Simulation summary

Compound & Symmetry & Method & Result \\
\hline
Y3MgAg2 & P4/mmm & DFT-r2SCAN & plasma energy ħω_p 3.84 eV; v$_F$,rms 4.23 ×10⁵ m/s; product of electrical resistivity ρ and carrier mean free path λ 15.0 ×10⁻¹⁶ Ω m²; lowest Drude plasma frequency 3.58 eV; ħω_p (max) 3.96 eV; product of bulk resistivity and mean free path (ρ$_{0λ}$) along the optimal axis 14.6 ×10⁻¹⁶ Ω m² \\
Sc$_6$SiP$_2$S$_3$ & C2/m & DFT-r2SCAN & plasma energy ħω_p 4.28 eV; v$_F$,rms 6.82 ×10⁵ m/s; product of electrical resistivity ρ and carrier mean free path λ 18.7 ×10⁻¹⁶ Ω m²; lowest Drude plasma frequency 4.07 eV; ħω_p (max) 4.43 eV; product of bulk resistivity and mean free path (ρ$_{0λ}$) along the optimal axis 17.4 ×10⁻¹⁶ Ω m² \\
L12 Cu$_3$Pt & - & DFT-r2SCAN & plasma energy ħω_p 6.76 eV; v$_F$,rms 7.42 ×10⁵ m/s; product of electrical resistivity ρ and carrier mean free path λ 8.90 ×10⁻¹⁶ Ω m² \\
RuCuO$_3$ & Im-3 & r²SCAN+U & plasma energy ħω_p 2.68 eV; v$_F$,rms 3.36 ×10⁵ m/s; product of electrical resistivity ρ and carrier mean free path λ 24.0 ×10⁻¹⁶ Ω m²; spin polarization P of the electric current -100 % \\
GaFeGe & Fddd & DFT-r2SCAN & plasma energy ħω_p 4.11 eV; v$_F$,rms 4.42 ×10⁵ m/s; product of electrical resistivity ρ and carrier mean free path λ 15.3 ×10⁻¹⁶ Ω m²; lowest Drude plasma frequency 3.81 eV; ħω_p (max) 4.64 eV; product of bulk resistivity and mean free path (ρ$_{0λ}$) along the optimal axis 12.8 ×10⁻¹⁶ Ω m² \\
CrRh9Ir2 & P4/mmm & DFT-r2SCAN & plasma energy ħω_p 6.93 eV; v$_F$,rms 4.91 ×10⁵ m/s; product of electrical resistivity ρ and carrier mean free path λ 5.40 ×10⁻¹⁶ Ω m²; lowest Drude plasma frequency 6.01 eV; ħω_p (max) 7.34 eV; product of bulk resistivity and mean free path (ρ$_{0λ}$) along the optimal axis 4.81 ×10⁻¹⁶ Ω m² \\
Rh$_3$V$_2$Si & Cmmm & DFT-r2SCAN & plasma energy ħω_p 3.00 eV; v$_F$,rms 3.36 ×10⁵ m/s; product of electrical resistivity ρ and carrier mean free path λ 20.8 ×10⁻¹⁶ Ω m²; lowest Drude plasma frequency 1.62 eV; ħω_p (max) 4.04 eV; product of bulk resistivity and mean free path (ρ$_{0λ}$) along the optimal axis 12.7 ×10⁻¹⁶ Ω m² \\
AlGaCu$_2$Ca & Imm2 & DFT-r2SCAN & plasma energy ħω_p 6.61 eV; v$_F$,rms 8.09 ×10⁵ m/s; product of electrical resistivity ρ and carrier mean free path λ 9.43 ×10⁻¹⁶ Ω m²; lowest Drude plasma frequency 5.99 eV; ħω_p (max) 7.27 eV; product of bulk resistivity and mean free path (ρ$_{0λ}$) along the optimal axis 8.04 ×10⁻¹⁶ Ω m² \\
Au$_4$GeBi$_2$ & P2$_1$/m & DFT-r2SCAN & plasma energy ħω_p 3.98 eV; v$_F$,rms 6.22 ×10⁵ m/s; product of electrical resistivity ρ and carrier mean free path λ 20.7 ×10⁻¹⁶ Ω m²; lowest Drude plasma frequency 3.58 eV; ħω_p (max) 4.25 eV; product of bulk resistivity and mean free path (ρ$_{0λ}$) along the optimal axis 18.8 ×10⁻¹⁶ Ω m² \\
Ru$_4$TiSc$_3$ & P4/mmm & DFT-r2SCAN & plasma energy ħω_p 6.26 eV; v$_F$,rms 6.26 ×10⁵ m/s; product of electrical resistivity ρ and carrier mean free path λ 8.57 ×10⁻¹⁶ Ω m²; lowest Drude plasma frequency 5.79 eV; ħω_p (max) 6.48 eV; product of bulk resistivity and mean free path (ρ$_{0λ}$) along the optimal axis 8.07 ×10⁻¹⁶ Ω m² \\
GaMoTaC & P-3m1 & DFT-r2SCAN & plasma energy ħω_p 4.51 eV; v$_F$,rms 4.95 ×10⁵ m/s; product of electrical resistivity ρ and carrier mean free path λ 12.8 ×10⁻¹⁶ Ω m²; lowest Drude plasma frequency 1.77 eV; ħω_p (max) 5.37 eV; product of bulk resistivity and mean free path (ρ$_{0λ}$) along the optimal axis 9.14 ×10⁻¹⁶ Ω m² \\
AuPd$_2$Y & P4/mmm & DFT-r2SCAN & plasma energy ħω_p 3.31 eV; v$_F$,rms 6.50 ×10⁵ m/s; product of electrical resistivity ρ and carrier mean free path λ 33.7 ×10⁻¹⁶ Ω m²; lowest Drude plasma frequency 3.27 eV; ħω_p (max) 3.33 eV; product of bulk resistivity and mean free path (ρ$_{0λ}$) along the optimal axis 32.9 ×10⁻¹⁶ Ω m² \\
Cu$_5$S$_4$ & I-42m & DFT-r2SCAN & plasma energy ħω_p 3.95 eV; v$_F$,rms 3.90 ×10⁵ m/s; product of electrical resistivity ρ and carrier mean free path λ 13.8 ×10⁻¹⁶ Ω m²; lowest Drude plasma frequency 3.79 eV; ħω_p (max) 4.03 eV; product of bulk resistivity and mean free path (ρ$_{0λ}$) along the optimal axis 13.2 ×10⁻¹⁶ Ω m² \\
Al$_2$MgCa$_6$ & Immm & DFT-r2SCAN & plasma energy ħω_p 2.04 eV; v$_F$,rms 2.56 ×10⁵ m/s; product of electrical resistivity ρ and carrier mean free path λ 33.1 ×10⁻¹⁶ Ω m²; lowest Drude plasma frequency 1.98 eV; ħω_p (max) 2.13 eV; product of bulk resistivity and mean free path (ρ$_{0λ}$) along the optimal axis 31.2 ×10⁻¹⁶ Ω m² \\
AlSc$_2$B$_2$ & Cmmm & DFT-r2SCAN & plasma energy ħω_p 3.91 eV; v$_F$,rms 5.46 ×10⁵ m/s; product of electrical resistivity ρ and carrier mean free path λ 18.8 ×10⁻¹⁶ Ω m²; lowest Drude plasma frequency 3.28 eV; ħω_p (max) 4.92 eV; product of bulk resistivity and mean free path (ρ$_{0λ}$) along the optimal axis 12.4 ×10⁻¹⁶ Ω m² \\
Ti6BTe2 & P-62m & DFT-r2SCAN & plasma energy ħω_p 1.87 eV; v$_F$,rms 1.40 ×10⁵ m/s; product of electrical resistivity ρ and carrier mean free path λ 21.9 ×10⁻¹⁶ Ω m²; lowest Drude plasma frequency 1.82 eV; ħω_p (max) 1.96 eV; product of bulk resistivity and mean free path (ρ$_{0λ}$) along the optimal axis 21.4 ×10⁻¹⁶ Ω m² \\
BaMgPdGa & R3m & DFT-r2SCAN & plasma energy ħω_p 4.35 eV; v$_F$,rms 5.25 ×10⁵ m/s; product of electrical resistivity ρ and carrier mean free path λ 15.3 ×10⁻¹⁶ Ω m²; lowest Drude plasma frequency 2.11 eV; ħω_p (max) 5.11 eV; product of bulk resistivity and mean free path (ρ$_{0λ}$) along the optimal axis 11.7 ×10⁻¹⁶ Ω m² \\
AgCu$_4$ & P4/nmm & DFT-r2SCAN & plasma energy ħω_p 8.53 eV; v$_F$,rms 11.1 ×10⁵ m/s; product of electrical resistivity ρ and carrier mean free path λ 7.73 ×10⁻¹⁶ Ω m²; lowest Drude plasma frequency 8.16 eV; ħω_p (max) 8.70 eV; product of bulk resistivity and mean free path (ρ$_{0λ}$) along the optimal axis 7.23 ×10⁻¹⁶ Ω m² \\
NaAg2IrCl8 & P2/m & r²SCAN+rVV10 & plasma energy ħω_p 0.80 eV; v$_F$,rms 1.05 ×10⁵ m/s; product of electrical resistivity ρ and carrier mean free path λ 90.6 ×10⁻¹⁶ Ω m²; lowest Drude plasma frequency 0.74 eV; ħω_p (max) 0.91 eV; product of bulk resistivity and mean free path (ρ$_{0λ}$) along the optimal axis 70.4 ×10⁻¹⁶ Ω m² \\
Cu$_2$Ca$_2$SrGe$_2$ & R-3m & DFT-r2SCAN & plasma energy ħω_p 2.04 eV; v$_F$,rms 3.43 ×10⁵ m/s; product of electrical resistivity ρ and carrier mean free path λ 44.3 ×10⁻¹⁶ Ω m²; lowest Drude plasma frequency 1.76 eV; ħω_p (max) 2.17 eV; product of bulk resistivity and mean free path (ρ$_{0λ}$) along the optimal axis 39.3 ×10⁻¹⁶ Ω m² \\
Ni$_4$TbAs$_2$ & P4$_2$/mnm & DFT-r2SCAN & plasma energy ħω_p 2.83 eV; v$_F$,rms 2.49 ×10⁵ m/s; product of electrical resistivity ρ and carrier mean free path λ 17.3 ×10⁻¹⁶ Ω m²; lowest Drude plasma frequency 2.41 eV; ħω_p (max) 3.52 eV; product of bulk resistivity and mean free path (ρ$_{0λ}$) along the optimal axis 12.1 ×10⁻¹⁶ Ω m² \\
Al$_3$W$_2$Y$_4$C$_3$ & C2/c & DFT-r2SCAN & plasma energy ħω_p 2.87 eV; v$_F$,rms 3.57 ×10⁵ m/s; product of electrical resistivity ρ and carrier mean free path λ 22.5 ×10⁻¹⁶ Ω m²; lowest Drude plasma frequency 1.70 eV; ħω_p (max) 3.45 eV; product of bulk resistivity and mean free path (ρ$_{0λ}$) along the optimal axis 16.2 ×10⁻¹⁶ Ω m² \\
Ni2As & P4/nmm & DFT-r2SCAN & plasma energy ħω_p 5.04 eV; v$_F$,rms 3.69 ×10⁵ m/s; product of electrical resistivity ρ and carrier mean free path λ 7.83 ×10⁻¹⁶ Ω m²; lowest Drude plasma frequency 4.66 eV; ħω_p (max) 5.22 eV; product of bulk resistivity and mean free path (ρ$_{0λ}$) along the optimal axis 7.44 ×10⁻¹⁶ Ω m² \\
yttrium monobismuthide & P6$_3$/mmc & r²SCAN+rVV10 & plasma energy ħω_p 1.83 eV; v$_F$,rms 5.51 ×10⁵ m/s; product of electrical resistivity ρ and carrier mean free path λ 86.6 ×10⁻¹⁶ Ω m²; lowest Drude plasma frequency 1.52 eV; ħω_p (max) 1.97 eV; product of bulk resistivity and mean free path (ρ$_{0λ}$) along the optimal axis 76.1 ×10⁻¹⁶ Ω m² \\